PBE0-D3(BJ)//ωB97X-D3(BJ) predicts that the gas-phase dissociative ionization e⁻ + Ta(NtBu)F3 → Ta(NtBu)F2⁺ + F + 2 e⁻ (remark: not checked against measurements) has a thermochemical threshold energy at 0 K of 14.18 eV.
r2SCAN gives an O atom (bonded to 3 Ga at 1.86 to 1.93 Å) in amorphous Ga2O3 (defect-free, quenched sample 2) (remark: such values missed their lab check; a learned potential made the glass) a quadrupole coupling C_Q of ¹⁷O of 5.90 MHz and a field-gradient asymmetry η of 0.62.
rev-vdW-DF2 gives SiHCl(a) → SiCl(a) + H(a) on the Rh(111) facet (remark: this method missed its lab check; the saddle is mainly another motion than the bond's breaking) an activation barrier from the adsorbed reactant of 0.21 eV.
harmonic transition-state theory on RPBE//rev-vdW-DF2 predicts that the elementary step SiH2CH2CHCH2* → SiHCH2CHCH2* + H* on the Si-terminated (011) surface of PtSi (axes b < a < c) has a log10 of the forward rate constant in s⁻¹ (200 °C) of 10.5, a log10 of the forward rate constant in s⁻¹ (300 °C) of 10.9, a log10 of the forward rate constant in s⁻¹ (400 °C) of 11.2 and a log10 of the backward rate constant in s⁻¹ (300 °C, per site at unit coverages) of 6.5.
r2SCAN+rVV10 predicts that the band of the antisymmetric N-H stretch of NH2 bonded to Si (4 modes per cell) on NH2/H-terminated Si(100)-(2×1) (one of each per dimer, all NH2 on the same side of the dimer row) (1.2 nm² cell) has a mean length of the stretching bonds of 1.013 Å and a Cartesian force constant between the bond's two atoms (along the bond) of 41.3 eV/Å².
PBEsol gives the titanium self-interstitial in titanium trialuminide [#139] (D022 structure) (remark: the same calculation in r2SCAN missed its lab check on diffusion in compounds; its lowest form is Ti on Al's site plus Al interstitial) a migration barrier (in the basal plane) of 1.68 eV, an activation energy of diffusion, formation plus migration (in the basal plane, stoichiometric crystal at 300 °C) of 5.24 eV, a migration barrier counted from the lowest metastable state on its path (in the basal plane) of 1.16 eV, a saddle-point energy relative to the unreconstructed defect (in the basal plane) of 0.64 eV, a migration barrier (along c) of 1.90 eV and an activation energy of diffusion, formation plus migration (along c, stoichiometric crystal at 300 °C) of 5.46 eV.
LAK on r2SCAN geometries predicts that an O atom (bonded to 3 In at 2.03 to 2.13 Å) in amorphous InZnO_x (In/Zn = 2/1) (defect-free, quenched sample 1) (remark: such values missed their lab check; a learned potential made the glass) has a quadrupole coupling C_Q of ¹⁷O of 3.40 MHz.
optB86b-vdW on r2SCAN geometries predicts that Li on Mo's site in MoSi2 [I4/mmm] (rich limits set by the pure elements or spontaneous vacancies, ignoring other compounds) (remark: not checked against measurements; may not be converged with the cell's size) has a solution energy (Mo-rich, Li from bulk Li) of 2.56 eV and a solution energy (Si-rich, Li from bulk Li) of 1.18 eV.
optB88-vdW//rev-vdW-DF2 predicts that RuCp2 adsorbed on Ru(10-15) precovered with 1.8 (Cp) per nm² (1.69 nm² cell) (remark: the same calculation in rev-vdW-DF2 missed its lab check on clean surfaces; an adsorbed state may be short-lived; it binds differently on the clean surface) has a change in adsorption energy from the clean surface (positive if weaker) of 1.28 eV.
DD-r2SCAN gives sulfur substituting for oxygen in IGZO [#10] (with its cations ordered, on the O site with 2 Ga + 2 Zn neighbours at a mean 2.03 Å, net spin 0 μB at charge +2 and 1 μB at charge +1, in a metastable form at charge +2) (remark: one charge is never the lowest (negative U); a lower electronic state was found; from an extrapolated curve; such values missed their lab check) a relaxation energy (charge +1, from the geometry of charge +2) of 3.41 eV.
RPBE + a wind-force scattering model predicts that the jump of one matrix niobium atom into an adjacent vacant niobium site in niobium disilicide [#180] (3.25 Å jump with fractional vector 0.5, 0, -0.33) (remark: the same calculation in r2SCAN missed its lab check; its sign is often wrong in transition metals) has an electron-wind coefficient K, the wind's effective charge times the resistivity (negative if pushed along the electron flow) (current along the jump) of -358 μΩ cm.
r2SCAN+rVV10 with HSE06 band edges gives carbon substituting for indium in In3AlAs4 (indium aluminum arsenide) [#215] (an ordered alloy, in the growth that favours it most, with chemical potentials relative to the elements of 0 eV for C and -0.72 eV for In) (remark: not checked against measurements) a formation energy with Fermi level at valence band top (charge +1) of 3.65 eV, a formation energy with Fermi level at valence band top (charge 0) of 4.63 eV, a formation energy with Fermi level at valence band top (charge -1) of 5.98 eV and a formation energy with Fermi level in mid gap of 4.17 eV.
PBE0-D3(BJ)//ωB97X-D3(BJ) predicts that the gas-phase dissociation NsBu2 → CH3CH2CH(CH3)N + CH3CHCH2CH3 (parent molecule: di-sec-butylaminyl radical) (remark: not checked against measurements) has a bond dissociation energy at 0 K of 3.05 eV.
PBEsol predicts that HfO2 with the antipolar Pbca structure (stress-free) has a shortest edge of the pseudocubic cell of 4.991 Å, a middle edge of the pseudocubic cell of 5.046 Å and a longest edge of the pseudocubic cell of 5.218 Å.
PBEsol ΔSCF on HSE06 geometries predicts that an O atom (bonded to 2 Si at 1.59 to 1.61 Å with an angle of 156°; 1.6 Å into the amorphous SiO2 from the interface) in a stack of a-SiO2/β-Ga2O3(010) (remark: atoms' shifts narrowly missed their lab check; one small model of the interface; includes this model's interface dipole) has a core-level O 1s binding-energy shift (relative to the mean line inside the β-Ga2O3) of 1.21 eV, an initial-state part of the O 1s shift (relative to the mean line inside the β-Ga2O3) of -0.15 eV and a final-state (screening) part of the O 1s shift (relative to the mean line inside the β-Ga2O3) of 1.36 eV.
ωB97X-D3(BJ) gives gaseous GeF3Cl⁻ (doublet, anion of: chlorotrifluorogermane) a shortest Ge-F distance (center to ligand) of 1.767 Å, a longest Ge-F distance (center to ligand) of 1.820 Å, a Ge-Cl distance of 2.403 Å, a smallest Cl-Ge-F angle of 97 degrees, a largest Cl-Ge-F angle of 159 degrees and a smallest F-Ge-F angle of 96 degrees.
r2SCAN + Boltzmann transport with a constant mean free path gives ZrRhP [Pnma] (r2SCAN structure, axes b < a < c) (remark: this method missed its lab check; its Fermi surface is small, so slight doping could change this greatly; the mean Hall coefficient's sign depends on the scattering that is assumed; the bands' parts of the mean Hall coefficient nearly cancel, so unequal scattering could change even its sign) an ordinary weak-field Hall coefficient at 295 K (negative if electron-like) (field along a) of 11.8 ×10⁻¹⁰ m³/C, an ordinary weak-field Hall coefficient at 295 K (negative if electron-like) (field along b) of 19.9 ×10⁻¹⁰ m³/C, an ordinary weak-field Hall coefficient at 295 K (negative if electron-like) (field along c) of 112 ×10⁻¹⁰ m³/C and an ordinary weak-field Hall coefficient at 295 K (negative if electron-like) (averaged over directions) of 47.8 ×10⁻¹⁰ m³/C.
transition-state theory on ωB97M-V//r2SCAN+rVV10 gives the reaction NH2* + BuSH → SBu* + NH3 (BuSH = butanethiol) on a-Si2N2O with mixed termination (1.7 NH2 + 3.4 OH + 3.4 NH per nm²) (1.18 nm² cell, gas at 10 Pa) (remark: r2SCAN+rVV10 missed its lab check on sticking probabilities; its edge-sharing tetrahedra may be unusually reactive; one patch of a glass that a learned potential made; the slab has a lower form) a log10 of the net rate per site in s⁻¹, ignoring competing reactions (150 °C) of -8.2, a log10 of the net rate per site in s⁻¹, ignoring competing reactions (250 °C) of -6.9, a log10 of the net rate per site in s⁻¹, ignoring competing reactions (350 °C) of -6.0 and a log10 of the net rate per site in s⁻¹, ignoring competing reactions (450 °C) of -5.3.
r2SCAN+rVV10 predicts that SiH3Cl on p(2×2)-O/Ir(111), 0.25 ML O in fcc hollows (coverage 0.98 per nm², reacted: split into SiCl (on Ir and O), 2 × H (on Ir) and OH (with O from the surface, unbound), 3 Si-H bonds opened) (remark: not checked against measurements; other products may be lower) has a reactive adsorption energy from the gas (negative if exothermic) of -4.43 eV.
PBE0-D3(BJ)/SMD//B3LYP-D4 with no outer waters predicts that the aqueous conversion of [Nb(O2)3(H2O)]⁻ (roughly capped octahedral, singlet, ligand bound by 6 O) to [Nb(HO2)(O2)2(OH)]⁻ (pentagonal pyramidal, singlet, ligand bound by 5 O, protonated at O) (balanced by liquid water; ligand, in any protonation state: peroxide) (remark: not checked against measurements) has a standard Gibbs energy change at 25 °C of 14.9 kJ/mol.
r2SCAN-D4//ωB97X-D3(BJ) gives the gas-phase reaction HF + cyclo[OSiH2OSiH2] → HOSiH2OSiH2F (second reactant: a molecular model of a siloxane ring of two Si; surface modeled: silica) (remark: not checked against measurements) a reaction enthalpy at 298 K of -170.3 kJ/mol.
LAK on r2SCAN geometries predicts that an O vacancy (charge +1; the missing O was bonded to 1 In, 1 Ga and 1 Zn; nearest metals Ga at 1.9 Å, Zn at 2.1 Å, Zn at 2.6 Å, In at 3.0 Å and Ga at 3.7 Å) in a-InGaZnO (In:Ga:Zn = 2:1:2) (remark: not checked against measurements; a learned potential made the glass; this form is never the stable one in HSE06) has a standard deviation of the whole ESR pattern from In, Ga and H hyperfine splittings of 66.6 mT, a standard deviation of the whole ESR pattern from In, Ga and H hyperfine splittings (without the nucleus that adds most) of 13.0 mT and a participation ratio of the spin (as a share of a cell of about 160 atoms) of 0.045.
r2SCAN ΔSCF predicts that an In atom (neighbours O at 2.04, 2.11, 2.14, 2.14 and 2.33 Å; nearest metal Ga at 2.90 Å) in a-InGaZnO (In:Ga:Zn = 2:2:1) (defect-free, quenched sample 6) (remark: not checked against measurements; a learned potential made the glass) has a core-level In 3d binding-energy shift (relative to its element's mean in the defect-free film) of -0.01 eV.
rev-vdW-DF2//r2SCAN+rVV10 gives bis(1-dimethylamino-2-methyl-2-propoxo)nickel adsorbed on α-cristobalite SiO2(101) with 4.9 single silanols per nm² (coverage 0.61 per nm², intact) (remark: the same calculation in r2SCAN+rVV10 missed its lab check) an adsorption energy (negative if bound) of -1.65 eV.
rev-vdW-DF2 on r2SCAN+rVV10 geometries gives one He atom in amorphous HfSiO4 (at one cell's bottleneck, in a ring of 2 Hf, 3 Si and 5 O atoms, centred 2.28 Å from the nearest atom of the undisturbed glass, closest contact He to O 2.39 Å) (remark: not checked against measurements; a learned potential made the glass) a barrier to permeation (highest point of the easiest path through the glass, relative to the free gas) of 0.30 eV and a barrier to diffusion (highest point of the easiest path through the glass, relative to the lowest site) of 0.36 eV.
rev-vdW-DF2 predicts that the reaction AlH(CH3)2Cl* + CoCl* → AlH(CH3)Cl* + Co(CH3)Cl* on Al/Co-terminated CoAl(110) (remark: this method missed its lab check; the program warned about an electronic state; a lower minimum lies just before the saddle; only an estimate, as no saddle converged; further bonds break past the saddle) has an activation barrier from the separately adsorbed reactants of 0.67 eV.
PBEsol + Boltzmann transport with a constant mean free path gives Bi2 Cu2 O4 Se2 Y1 [#139] (r2SCAN structure) (remark: the same calculation in r2SCAN missed its lab check; so anisotropic that a polycrystal's value can lie far from the mean) an apparent carrier density from the size of the mean Hall coefficient at 295 K of 0.727 ×10²² cm⁻³ and a Hall mobility at 295 K per nm of mean free path of 1.87 cm²/(V s).
RPBE//rev-vdW-DF2 predicts that the reaction CH3C(O)2N* → CH3C(O)N* + O* on Cu(111) has an activation barrier from the adsorbed reactant of 0.10 eV.
a collision-limit estimate on PBE0-D3(BJ) gives the gas-phase reaction Zr(NMe2)(OMe)3 → Zr(NMe2)(OMe)2 + OMe (remark: not checked against measurements) a log10 of an upper bound on the high-pressure rate constant in s⁻¹ (200 °C) of -30.4, a log10 of an upper bound on the high-pressure rate constant in s⁻¹ (300 °C) of -21.7 and a log10 of an upper bound on the high-pressure rate constant in s⁻¹ (400 °C) of -15.6.
PBEsol ΔSCF on r2SCAN+rVV10 geometries gives a C atom (in C2H4O; bonded to O and C, and to 3 W of the surface) of reacted acetic acid (split into C2H4O (on W) and O (on W)) on pristine tungsten (110) substrate (coverage 0.88 per nm²) (remark: its lab check passed, but had no case like this; other products may be lower) a core-level C 1s binding energy (from the Fermi level, calibrated to one measured line) of 285.00 eV.
RPBE//rev-vdW-DF2 gives the reaction Ta((CH3)3CN)(N(CH3)2)3(g) + 2 SiH3N(CH3)2(g) → TaSi2(s) + CH3C(CH2)CH3(g) + 4 CH3NCH2(g) + 2 HCN(g) + 15/2 H2(g) (remark: this method missed its lab check, putting depositions too far uphill) an electronic reaction energy of 7.82 eV, a reaction free energy with each gas at 1 bar (200 °C) of -1.18 eV, a reaction free energy with each gas at 1 bar (300 °C) of -2.73 eV and a reaction free energy with each gas at 1 bar (400 °C) of -4.29 eV.
r2SCAN gives V_O+H+F near the interface of amorphous HfO2 on amorphous InGa3Zn2O8 (0.2 Å into the amorphous HfO2 from interface 1) (remark: one site in one model; includes a wider rearrangement of the stack; a lower structure may be missing; not checked against measurements) a passivation reaction energy (negative if exothermic) exchanging atoms with H2 molecules and F2 molecules (Fermi level at mid-gap of amorphous InGa3Zn2O8) of -4.50 eV and a passivation reaction energy (negative if exothermic) from HF (Fermi level at mid-gap of amorphous InGa3Zn2O8) of -1.69 eV.